First-principles data

Ga2MgPt2 (Cm, No. 8) by r2SCAN meta-GGA => volumetric mass density 10.96 g/cm3, average nearest-neighbour interatomic distance 2.584 Å, mean bond length at the Mg site for 6-fold coordination 2.721 Å, mean bond length at the Ga site for 6-fold coordination 2.654 Å
LuMoN3 (R3c, No. 161) by HSE06 hybrid DFT => volumetric mass density 8.512 g/cm3, average nearest-neighbour interatomic distance 1.923 Å, cell length a 5.469 Å, c-axis lattice parameter 14.14 Å, mean bond length at the Mo site for 3-fold coordination 1.828 Å
InAl4AsPSb3 (Cm) by HSE06 hybrid DFT => volumetric mass density 4.288 g/cm3, average nearest-neighbour interatomic distance 2.535 Å, cell length a 13.99 Å, lattice constant b 4.239 Å, c-axis lattice parameter 10.40 Å, β (conventional cell) 119.4 deg
Mg2Ni3O8 (C2/m, No. 12) by HSE06 hybrid DFT => volumetric mass density 4.703 g/cm3, average nearest-neighbour interatomic distance 1.862 Å, cell length a 9.916 Å, lattice constant b 5.566 Å, c-axis lattice parameter 4.730 Å, β (conventional cell) 107.5 deg
Au2HgSiSTe3 (Cm) by DFT (PBEsol) => volumetric mass density 7.821 g/cm3, average nearest-neighbour interatomic distance 2.452 Å, cell length a 8.900 Å, lattice constant b 8.642 Å, c-axis lattice parameter 7.180 Å, β (conventional cell) 127.1 deg
TaNb3S10 (P1) by r2SCAN meta-GGA => volumetric mass density 4.110 g/cm3, average nearest-neighbour interatomic distance 2.282 Å, cell length a 6.317 Å, lattice constant b 6.856 Å, c-axis lattice parameter 8.222 Å, mean bond length at the Ta site for 6-fold coordination 2.507 Å
GeTe (P21, No. 4) by rVV10 => volumetric mass density 5.186 g/cm3, average nearest-neighbour interatomic distance 2.628 Å, mean bond length at the Ge site for 4-fold coordination 2.629 Å [observed: GeTe (rhombohedral, R3m): density = 6.19 g/cm³]
Al4GaLa3O14Sn (C2, No. 5) by HSE06 hybrid DFT => volumetric mass density 5.272 g/cm3, average nearest-neighbour interatomic distance 1.866 Å, cell length a 14.21 Å, lattice constant b 8.189 Å, c-axis lattice parameter 5.073 Å, β (conventional cell) 90.43 deg
Nb5Ta (F-43m, No. 216) by r2SCAN meta-GGA => volumetric mass density 9.590 g/cm3, average nearest-neighbour interatomic distance 2.858 Å, cell length a 7.646 Å, mean bond length at the Nb site for 6-fold coordination 2.797 Å, mean bond length at the Ta site for 6-fold coordination 3.170 Å
L12 TaRh3 (Pm-3m) by DFT (PBEsol) => volumetric mass density 14.29 g/cm3, average nearest-neighbour interatomic distance 2.720 Å, mean bond length at the Ta site for 12-fold coordination 2.720 Å
ordered Hf0.25Ti0.75C (Cmce, No. 64) by r2SCAN meta-GGA => volumetric mass density 6.740 g/cm3, average nearest-neighbour interatomic distance 2.229 Å, cell length a 6.217 Å, lattice constant b 10.74 Å, c-axis lattice parameter 5.465 Å, mean bond length at the Ti site for 6-fold coordination 2.245 Å
Cr3FeCo8 (Cm) by DFT (PBEsol) => volumetric mass density 9.349 g/cm3, average nearest-neighbour interatomic distance 2.400 Å, cell length a 4.880 Å, lattice constant b 7.808 Å, c-axis lattice parameter 6.486 Å, β (conventional cell) 100.8 deg